| Compound | Symmetry | Case | experiment | Functional | Remark | Conduction band minimum below the vacuum level [eV] |
|---|---|---|---|---|---|---|
| orthorhombic Ga₃AsSb₂(100) slab | Imm2 | thickness t = 4.3 Å | - | GGA-PBE | - | 3.88 |
| chalcopyrite CuGaSe2 | I-42d | (110) surface, 10.1 Å film | CuGaSe2 (I-42d): electron affinity = 4 eV | rSCAN | - | 4.26 |
| germanium(II) sulfide | - | two-dimensional crystal | - | HSE06@PBE | - | 3.04 |
| α-cristobalite silicon(IV) oxide(001) slab | - | thickness t = 5.3 Å | SiO2 (amorphous): electron affinity = 0.9 eV (300 K, approximate) | HSE06@PBE | - | 4.30 |
| monoclinic AlSc₂N₃(010) slab | C2/c | thickness t = 13.9 Å | - | vdW-DF-cx | - | 3.43 |
| antifluorite dilithium oxide(111) slab | - | thickness t = 21.4 Å | - | PBE+D3 | - | 0.78 |
| ScInN2 | P4/mmm | (110) surface, 9.1 Å film | - | r²SCAN | - | 3.45 |
| monoclinic ordered MoS₁.₅Se₀.₅ | C2/m | two-dimensional crystal, 1L | - | HSE06@PBE | doubtful | 3.85 |